| Formula | Case | Theory | Remark | Result |
|---|---|---|---|---|
| reaction Cu(Me-amd)* + O* → Cu(CH3NC(CH3)NCH2)* + OH* on Cu(111) | Me-amd: N,N'-dimethylacetamidinate | harmonic transition-state theory on rev-vdW-DF2 | this method missed its lab check on barriers | lg(k_f/s⁻¹) at 200 °C, site-normalised, unit coverages 5.9; lg(k_f/s⁻¹) at 300 °C, site-normalised, unit coverages 7.1; lg(k_f/s⁻¹) at 400 °C, site-normalised, unit coverages 8.0; lg(k_rev/s⁻¹) at 300 °C, site-normalised, unit coverages 6.1 |
| the reaction cyclo[CCCCHCHCH]* → CCHCHCHCC* on Mo(321) | - | harmonic transition-state theory on optB88-vdW//rev-vdW-DF2 | the same calculation in rev-vdW-DF2 missed its lab check on barriers; the barrier may be too low, as DFT didn't follow the whole path | log10 k_f(200 °C) in s⁻¹ 7.6; log10 k_f(300 °C) in s⁻¹ 8.5; log10 k_f(400 °C) in s⁻¹ 9.2; decadic logarithm of the backward rate coefficient in s⁻¹ at 300 °C 0.4 |
| CH₃CH(CH₃)NCH(ads) → CH₃CH(CH₃)N(ads) + CH(ads) on mixed-terminated (Al/Ni) NiAl(110) | - | harmonic transition-state theory on RPBE//rev-vdW-DF2 | - | log10 k_f(200 °C) in s⁻¹ 0.9; log10 k_f(300 °C) in s⁻¹ 3.0; log10 k_f(400 °C) in s⁻¹ 4.5; lg(k_rev/s⁻¹) at 300 °C, site-normalised, unit coverages 1.1 |
| cyclo[CH(SiH₂)CHCHCHCH]* → cyclo[CH(SiH)CHCHCHCH]* + H* on Si-terminated tetragonal MoSi₂(112) | - | harmonic transition-state theory on optB88-vdW//rev-vdW-DF2 | the same calculation in rev-vdW-DF2 missed its lab check on barriers; the surface itself rearranges; the saddle has no imaginary mode on a rigid slab | log10 k_f(200 °C) in s⁻¹ 7.7; log10 k_f(300 °C) in s⁻¹ 8.7; log10 k_f(400 °C) in s⁻¹ 9.5; lg(k_rev/s⁻¹) at 300 °C, site-normalised, unit coverages 7.5 |
| SiH₂F_ads → SiHF_ads + H_ads on silicon-terminated Mo₃Si(110) | - | harmonic transition-state theory on rev-vdW-DF2 | this method missed its lab check on barriers | log10 k_f(200 °C) in s⁻¹ 12.0; log10 k_f(300 °C) in s⁻¹ 12.2; log10 k_f(400 °C) in s⁻¹ 12.4 |
| CH₃N(C)CH₂* + O* -> CH₃N(C)CH* + OH* on Ru (0001) | - | harmonic transition-state theory on optB88-vdW//rev-vdW-DF2 | the same calculation in rev-vdW-DF2 missed its lab check on barriers | lg(k_f/s⁻¹) at 200 °C, site-normalised, unit coverages -2.9; lg(k_f/s⁻¹) at 300 °C, site-normalised, unit coverages 0.0; lg(k_f/s⁻¹) at 400 °C, site-normalised, unit coverages 2.0; lg(k_rev/s⁻¹) at 300 °C, site-normalised, unit coverages 5.7 |
| CH₃NC* + O* -> CH₂NC* + OH* on W (110) | - | harmonic transition-state theory on r2SCAN+rVV10//rev-vdW-DF2 | the same calculation in rev-vdW-DF2 missed its lab check on barriers | lg(k_f/s⁻¹) at 200 °C, site-normalised, unit coverages -7.4; lg(k_f/s⁻¹) at 300 °C, site-normalised, unit coverages -3.9; lg(k_f/s⁻¹) at 400 °C, site-normalised, unit coverages -1.5; lg(k_rev/s⁻¹) at 300 °C, site-normalised, unit coverages 8.3 |
| surface step SiF₃I(ads) → SiF₂I(ads) + F(ads) on CsCl-structured RuSi(110) with mixed Ru/Si termination | - | harmonic transition-state theory on rev-vdW-DF2 | this method missed its lab check on barriers; only an estimate, as no saddle converged | log10 k_f(200 °C) in s⁻¹ 1.6; log10 k_f(300 °C) in s⁻¹ 3.4; log10 k_f(400 °C) in s⁻¹ 4.7; lg(k_rev/s⁻¹) at 300 °C, site-normalised, unit coverages -3.3; log10 of the reaction probability per gas-surface collision at 300 °C -8.6 |
| the reaction Al(C2H5)* + H* → Al* + C2H6* on Al-terminated Al3Ti(110) | - | harmonic transition-state theory on rev-vdW-DF2 | this method missed its lab check on barriers | lg(k_f/s⁻¹) at 200 °C, site-normalised, unit coverages -5.0; lg(k_f/s⁻¹) at 300 °C, site-normalised, unit coverages -1.8; lg(k_f/s⁻¹) at 400 °C, site-normalised, unit coverages 0.4; lg(k_rev/s⁻¹) at 300 °C, site-normalised, unit coverages -2.7 |
| the reaction SiI3OC(CH3)(CHC(CH3)(O))* → SiI2OC(CH3)(CHC(CH3)(O))* + I* on Si-terminated IrSi(011) (axes b < a < c) | - | harmonic transition-state theory on rev-vdW-DF2 | this method missed its lab check on barriers; a lower, chelated state may have been missed; the barrier may be too low, as DFT didn't follow the whole path | log10 k_f(200 °C) in s⁻¹ 9.5; log10 k_f(300 °C) in s⁻¹ 10.2; log10 k_f(400 °C) in s⁻¹ 10.6 |
| the reaction cyclo[C(CHCH3)CCHCHCH]* → cyclo[C(CCH3)CCHCHCH]* + H* on Si-terminated NiSi2(111) | - | harmonic transition-state theory on rev-vdW-DF2 | this method missed its lab check on barriers | log10 k_f(200 °C) in s⁻¹ 1.9; log10 k_f(300 °C) in s⁻¹ 3.9; log10 k_f(400 °C) in s⁻¹ 5.3; lg(k_rev/s⁻¹) at 300 °C, site-normalised, unit coverages 6.5 |
| the reaction SiFI3* → SiI3* + F* on Si-terminated TaSi2(10-12) | - | harmonic transition-state theory on rev-vdW-DF2 | this method missed its lab check on barriers; the path may rise further; only an estimate, as no saddle converged; further bonds break past the saddle | log10 k_f(200 °C) in s⁻¹ 8.2; log10 k_f(300 °C) in s⁻¹ 8.9; log10 k_f(400 °C) in s⁻¹ 9.4; lg(k_rev/s⁻¹) at 300 °C, site-normalised, unit coverages 0.3; log10 of the reaction probability per gas-surface collision at 300 °C -3.1 |
| the reaction RhH(PF3)4* → RhH(PF3)3* + PF3* on Rh(111) precovered with 5.1 P per nm² | 1.57 nm² cell | harmonic transition-state theory on rev-vdW-DF2 | this method missed its lab check on clean surfaces' barriers | log10 k_f(200 °C) in s⁻¹ 3.7; log10 k_f(300 °C) in s⁻¹ 5.4; log10 k_f(400 °C) in s⁻¹ 6.6; log10 of the reaction probability per gas-surface collision at 300 °C -8.2 |
| IrCl₂(a) → IrCl(a) + Cl(a) on IrAl(110)-Al/Ir | - | harmonic transition-state theory on optB88-vdW//rev-vdW-DF2 | the same calculation in rev-vdW-DF2 missed its lab check on barriers; only an estimate, as no saddle converged | log10 k_f(200 °C) in s⁻¹ 10.1; log10 k_f(300 °C) in s⁻¹ 10.7; log10 k_f(400 °C) in s⁻¹ 11.0; lg(k_rev/s⁻¹) at 300 °C, site-normalised, unit coverages 9.2 |
| the reaction AlCl3* → AlCl2* + Cl* on Al/Sc-terminated Al3Sc(111) | - | harmonic transition-state theory on RPBE//rev-vdW-DF2 | - | log10 k_f(200 °C) in s⁻¹ 11.3; log10 k_f(300 °C) in s⁻¹ 11.5; log10 k_f(400 °C) in s⁻¹ 11.7; lg(k_rev/s⁻¹) at 300 °C, site-normalised, unit coverages 9.4; log10 of the reaction probability per gas-surface collision at 300 °C 0.0 |
| CHOH(a) → COH(a) + H(a) on CoSi(100)-Co/Si | - | harmonic transition-state theory on RPBE//rev-vdW-DF2 | - | log10 k_f(200 °C) in s⁻¹ 5.9; log10 k_f(300 °C) in s⁻¹ 7.2; log10 k_f(400 °C) in s⁻¹ 8.1; lg(k_rev/s⁻¹) at 300 °C, site-normalised, unit coverages 10.2 |